Simulation summary

rhombohedral InAlAsSb (#160), lead on the indium site (PbIn) (next to 1 As and 3 Sb), 1 in 8; r2SCAN; a 4.350 Å; lattice parameter c 42.93 Å; average distance from the dopant site to its 4 nearest neighbors 2.845 Å; relative variation of the volume per atom 1.292 %
monoclinic TlNbOBr₄ (#5), sheet, 1 layer; rVV10; effective mass of electrons 0.59 m0
orthorhombic Sr₂LaNbN₄ (#31), neutral nitrogen vacancy (VN) (site 1 of 3), 32-atom cell; mBEEF; net spin magnetic moment per cell 1 μ_B
tetragonal RbAuC₂ (#123), neutral copper interstitial defect (Cuᵢ), 32-atom cell; OFR2 (remark: doubtful); net spin magnetic moment per cell 0.304 μ_B; largest on-site spin moment 0.011 μ_B
tetragonal Tl₅Se₂I (#140), neutral selenium vacancy (VSe), 32-atom cell, from the pure elements; HSE06 (remark: doubtful: it includes the strain energy of another functional's geometry); defect formation energy 2.3 eV
Ti3Pt2Si3 (Cmcm); HSE06; density of electronic states g(E) within roughly 0.4 eV on either side of the Fermi level 0.411 states/eV per atom
tetragonal EuRu₂As₂(101) surface (#139), 11.6 Å film; r2SCAN (remark: doubtful: it includes the strain energy of another functional's geometry); E_surf 1.4 J m-2
tetragonal MgRh₄Zn₂Ge (#123); r2SCAN; density of electronic states g(E) within roughly 0.4 eV on either side of the Fermi level 0.306 states/eV per atom
tetragonal Cs₂ZnSnTe₄(100) surface (#121), 13.5 Å film; HSE06; ⟨dNN⟩ 2.976 Å; distance between the top and bottom atomic planes of the slab 12.11 Å; smallest interatomic separation 2.711 Å
TiSiNbGe3 (C2); PBEsol; density of electronic states g(E) within roughly 0.2 eV on either side of the Fermi level 0.322 states/eV per atom; Hill shear modulus 107.3 GPa; VRH-averaged elastic modulus E 259.0 GPa; ν (Hill average) 0.207; longitudinal sound velocity vl (polycrystalline) 6.439 km/s; transverse sound velocity vt of the polycrystalline aggregate 3.914 km/s
B2 nickel monoaluminide (#221), scandium on the nickel site (ScNi), 1 in 16; r²SCAN-L (remark: doubtful: it includes the strain energy of another functional's geometry); substitutional energy 2.3 eV
monoclinic bismuth oxysulfide (#15), lead on the bismuth site (PbBi), 1 in 16; BLYP (remark: doubtful: the moment doesn't fit the electron count, so bands are partly filled on this k-mesh); net spin magnetic moment per cell 0.711 μ_B; largest on-site spin moment 0.175 μ_B
monoclinic LiYI₄ (#10); rev-vdW-DF2; lowest optical-branch frequency at the BZ center (negative for an imaginary mode) 44.17 cm⁻¹
lead(II) telluride, (11-20) film, about 11 Å thick, with Hg for the outermost Pb; LDA; ionization energy 5.0 eV
tetragonal Ta₄FeP (#124), nickel on the iron site (NiFe), 1 in 4; r²SCAN+rVV10; substitutional energy -0.9 eV
Ir₂Co, (110) film, about 9 Å thick ({100} on the underlying cubic axes), with Rh for the outermost Co; rev-vdW-DF2; density of electronic states g(E) within roughly 0.2 eV on either side of the Fermi level 1.302 states/eV per atom; spin polarization P close to the Fermi level -2.78 %; largest on-site spin moment 0.947 μ_B
monoclinic HfZrTaTe₂Se₄ (#8); HSE06+D3(BJ); formation energy from the elements -1.1 eV/atom
triclinic C₃NH₅Br (#2); HLE17 (remark: doubtful); hole effective mass mh* harmonically averaged over directions 4.880 m0
tetragonal Ta₂WRu₉ (#123), neutral tantalum vacancy (VTa), 48-atom cell, from the pure elements; r²SCAN+SOC (remark: doubtful: it includes the strain energy of another functional's geometry); defect formation energy 4.6 eV
monoclinic Cu₂HfS₂Se(001) surface (#12), 13.3 Å film; PBEsol; theoretical minimum direct energy gap 0.452 eV
MgSc6In (P4/mmm), Ta substituting for Sc (next to 2 In, 2 Mg and 8 Sc), 1 in 24; HSE06; density of electronic states g(E) within roughly 0.4 eV on either side of the Fermi level 0.983 states/eV per atom
In6P2As3Sb (C2), neutral As vacancy (site 2 of 3), 36-atom cell, from the pure elements; LDA (remark: doubtful: it includes the strain energy of another functional's geometry); defect formation energy 2.6 eV
trigonal MnFe (#164); LDA; density of electronic states g(E) within roughly 0.2 eV on either side of the Fermi level 1.191 states/eV per atom; mean carrier speed at the Fermi energy 3.130 10⁵ m/s
SrLa4Ag5, (110) film, about 8 Å thick, with Zn for the outermost Ag; r2SCAN; WF 3.0 eV
HfRhNiZn (I-4m2); r2SCAN; density of electronic states g(E) within roughly 0.4 eV on either side of the Fermi level 0.363 states/eV per atom
orthorhombic CaLa₂Zn(001) surface (#71), 18.4 Å film; LDA; theoretical E_gap 0.0 eV
monoclinic PtAg₃(010) surface (#12), 8.5 Å film; PBEsol (remark: doubtful); density of electronic states g(E) within roughly 0.2 eV on either side of the Fermi level 0.287 states/eV per atom
cubic Pd₂AgZn (#225); LDA (VWN); density of electronic states g(E) within roughly 0.4 eV on either side of the Fermi level 0.237 states/eV per atom
monoclinic Ga₅Al₃P₅As₃ (#6), neutral gallium-on-arsenic antisite (GaAs) (site 1 of 3), 32-atom cell; LDA (remark: doubtful); net spin magnetic moment per cell 0.000 μ_B
trigonal CaMg₅As₄ (#164), indium on the magnesium site (InMg) (site 1 of 3), 1 in 35; BEEF-vdW (remark: doubtful: it includes the strain energy of another functional's geometry); substitutional energy 1.5 eV
rhombohedral Ta₁₂Cr(101̄1) surface (#166), 4.6 Å film; r²SCAN+SOC; WF 4.1 eV
Mg5In (R32), (10-10) surface, 9.5 Å film; MS1; WF 3.5 eV